## monoclinic InScBr$_4$ (No. 12)
r2SCAN+rVV10 results
heat of formation: -1.5 eV/atom

## orthorhombic SnNi$_{12}$B$_5$ (No. 71)
r²SCAN results
heat of formation: -0.2 eV/atom

## cubic GaNiCoMg (No. 216)
r²SCAN results
heat of formation: -0.2 eV/atom

## orthorhombic Co$_2$TiZr (No. 63)
r²SCAN results
heat of formation: -0.3 eV/atom

## tetragonal Ir$_3$CoLa$_2$Ge$_4$ (No. 115)
r²SCAN results
heat of formation: -0.8 eV/atom

## triclinic Cu$_3$Pt$_5$ (No. 1)
r²SCAN results
heat of formation: -0.1 eV/atom

## hexagonal OsRaO$_3$ (No. 194)
r²SCAN results
heat of formation: -1.9 eV/atom

## cubic CuPdMgGe (No. 216)
r²SCAN results
heat of formation: -0.3 eV/atom

## La6Pt2AsSe3 (C2/m)
r2SCAN+rVV10 results
heat of formation: -1.8 eV/atom

## orthorhombic Al$_3$Au$_2$RhZr$_2$Hf (No. 38)
r²SCAN results
heat of formation: -0.8 eV/atom

## rhombohedral IrNi (No. 166)
r²SCAN results
heat of formation: 0.1 eV/atom

## monoclinic Cu$_2$AgK$_3$Cl$_8$ (No. 12)
r2SCAN+U+rVV10 results
heat of formation: -1.3 eV/atom